DFT results

The band of the bend of SiH bonded to three Mo (the higher in wavenumber of 2 such; one mode per cell) at the reacting site after the step SiH4 → SiH3* + H* on pristine Mo(110) (1.1 nm² cell) was studied in PBEsol (remark: not checked against measurements; the product may have lower forms), where its infrared band strength per cell for out-of-plane polarisation equals 0.0 km/mol.
the reaction 5 Ti(CH$_{3}$CH(CH$_{3}$)O)4(g) + 3 SiCl$_{4}$(g) -> Ti$_{5}$Si$_{3}$(s) + 20 CH$_{3}$C(CH$_{3}$)O(g) + 4 H$_{2}$(g) + 12 HCl(g), per formula unit of Ti$_{5}$Si$_{3}$ was studied in r²SCAN+rVV10//rev-vdW-DF2 (remark: this method missed its lab check, putting depositions too far uphill), where its E$_{elec}$(products) − E$_{elec}$(reactants) equals 42.03 eV, its ΔG$_{rxn}$ (200 °C, each gas at 1 bar) equals 17.37 eV, its ΔG$_{rxn}$ (300 °C, each gas at 1 bar) equals 12.95 eV and its ΔG$_{rxn}$ (400 °C, each gas at 1 bar) equals 8.55 eV.
An O atom (bonded to 1 In, 1 Ga and 1 Zn; 2.90 Å from the defect) at an O vacancy holding one H (charge +1; as H on metal; the missing O was bonded to 1 Ga and 3 Zn; nearest metals Zn at 1.7 Å, Zn at 2.1 Å, Ga at 2.7 Å, Zn at 2.7 Å and Ga at 3.5 Å) in amorphous 1:3:6 indium-gallium-zinc oxide was studied in r2SCAN (remark: such values missed their lab check; a learned potential made the glass), where its oxygen-17 quadrupolar coupling C_Q equals 5.10 MHz and its electric-field-gradient (EFG) asymmetry η equals 0.24.
Within RPBE at r²SCAN's lattice, Cu on Zn's site next to Na on Zn's site in wurtzite ZnO in P63mc (charge -1, Cs symmetry, atom: the defect's Na, with 4 O as neighbours) is found to have a highest single-atom vibrational wavenumber with all other atoms frozen of 291 cm⁻¹.
EtOH adsorbed on bare monoclinic ZrO2(001) (coverage 0.93 per nm², intact) was studied in HSE06-D3//r²SCAN+rVV10 (remark: the surface is metastable, as it has a lower form; at best metastable, as a reacted form is lower in r2SCAN+rVV10), where its electronic adsorption energy ΔE$_{ads}$, exothermic negative equals -1.71 eV.
Within PBEsol on rescaled r²SCAN geometries, an unsupported (100) film with a thickness of 1.1 nm, made of copper dialuminide (CuAl$_{2}$) in #140 (11 atomic layers, both faces Al-terminated and cut 1.09 Å above the next Al layer, with 3.5 N atoms/nm² adsorbed in an ordered layer on the top face) (remark: this method missed its lab check on elements' work functions; partly reconstructed from the ideal cut) is found to have an average work function of the top and bottom surfaces of 4.14 eV.
Within HSE06 on r²SCAN geometries, a Zn atom (bonded to 4 O; 2.54 Å from the defect) at interstitial H (charge +1; as a hydroxyl; nearest metals In at 2.4 Å, Zn at 2.5 Å, Zn at 2.6 Å, In at 2.6 Å and In at 2.6 Å) in amorphous 3:1:1 indium-gallium-zinc oxide (remark: such values missed their lab check; a learned potential made the glass) is found to have an electric quadrupole interaction constant C_Q(⁶⁷Zn) of 25.2 MHz.
Co(iPr-amd)2 adsorbed on Co/Si-terminated CoSi(100) precovered with 10.2 H per nm² (1.56 nm² cell, iPr-amd: N,N'-diisopropylacetamidinate) was studied in RPBE//rev-vdW-DF2 (remark: the same calculation in rev-vdW-DF2 missed its lab check on clean surfaces; close to its periodic image, so may depend on the cell's size; may be bound too weakly, as this method favours another spin), where its adsorbate binding energy (negative = attractive) equals 2.20 eV and its ΔE$_{ads}$ relative to the clean surface (positive = weaker adsorption) equals 2.45 eV.
Mn on Ga's site next to Sn on Ga's site in wurtzite GaN in P63mc (charge +1, spin 2, about C1 symmetry, nucleus: Mn with 4 N at 1.94 to 2.06 Å, part of the defect and with the most spin) was studied in r²SCAN on HSE06 geometries, where its integrated spin magnetization in the atom's Voronoi volume equals 3.717 electrons.
the gas-phase reaction Hf(CH3O)3Cp + SiH(OSiH3)3 → HfH(CH3O)3 + Si(OSiH3)3(cyclo[CHCHCHCHCH]) (second reactant: a molecular model of a hydride; surface modeled: silica) was studied in PW6B95-D3(BJ)//ωB97X-D3(BJ) (remark: not checked against measurements), where its reaction enthalpy ΔH$_{r}$ (298 K) equals 140.1 kJ mol⁻¹.
The etch step (*O)2Si(CH3)2 + HF(g) + NH3(g) → (*O)SiF(CH3)2 + *OH + NH3(g) (HF breaking the Si-O back bond, with NH3 as the proton's relay) on amorphous SiO$_{2}$ surface bearing 4.1 Si-CH$_{3}$ groups per square nanometer (at the Si that starts bonded to O at 1.64, O at 1.65, C at 1.84 and C at 1.85 Å, whose 1.64 Å bond breaks, 1.45 nm² cell) was studied in HSE06-D3(BJ)//r²SCAN+rVV10 (remark: not checked against measurements; a better way to the gas may need less; may include the release of crowding strain; one patch of a glass that a learned potential made; one site of one small amorphous model), where its desorption energy of the gas-phase product equals 0.65 eV.
Within LAK with a full core hole on r²SCAN geometries, an O atom (neighbours Ga at 1.83 Å (which has 4 O), Ga at 1.89 Å (4 O), Ga at 2.14 Å (5 O); 1.45 Å from the defect) at an O vacancy (charge +2; the missing O was bonded to 1 In and 2 Ga; nearest metals Ga at 1.7 Å, Ga at 2.3 Å, In at 2.5 Å, Ga at 3.0 Å and Ga at 3.2 Å) in amorphous InGaO_x (In/Ga = 1/5) (1 eV broadening, energy scale calibrated to ZnO's measured peak) (remark: not checked against measurements; a learned potential made the glass) is found to have a cross section at the 1st of 3 maxima in the O K-edge NEXAFS spectrum of 1.34 Mb, an O K-edge XANES peak height (absolute cross section, 2nd of 3 peaks) of 0.55 Mb and an absolute height of the 3rd of 3 oxygen K-edge absorption peaks of 0.55 Mb.